Simulation summary

Task: estimate the DFT-r2SCAN result for Dy2InSe (space group Cmcm).
Answer: ρ_calc 8.38 g/cm3, E_compound − E_competing phases -13 meV/atom and total density of states (TDOS) at EF 0.43 per eV per atom

Q: What does DFT-r2SCAN give for O3 Ti1 V1 (space group #148)?
A: The calculated minimum vertical gap between the valence and conduction bands is 0.78 eV.

Q: What does DFT-r2SCAN give for the (210) C15 YIr₂ surface (space group #227)?
A: The E_surf is 2.2 J/m².

Q: What does DFT-r2SCAN give for a neutral vacant platinum site in Pt1 Sr3 Zn2 (space group #62) (Pt-rich)?
A: The ΔEf is 2.1 eV.

Task: estimate the DFT-r2SCAN result for the (101̄0) Co3 Ga2 Y1 surface (space group #191).
Answer: Ead of H using r²SCAN -1.05 eV, Ead of O using r²SCAN -2.58 eV and difference in adsorption energies (H minus O) at the r²SCAN level 1.53 eV

In experiments on Mo3Si (Pm-3n), the density is 8.97 g/cm³ (A15, X-ray).
Task: estimate the DFT-r2SCAN result for A15 Mo₃Si (space group #223).
Answer: ρ_calc 9.00 g/cm3, E_compound − E_competing phases -64 meV/atom, cohesion energy 5.71 eV/atom and total density of states (TDOS) at EF 0.44 per eV per atom

Task: estimate the DFT-r2SCAN result for Ca1 O8 Sb4 (space group #2).
Answer: net spin moment 0.0 μB/atom

Q: What does r²SCAN+rVV10 give for Bi1 O2 Sc2 (space group #139)?
A: The V/N is 17 A^3/atom.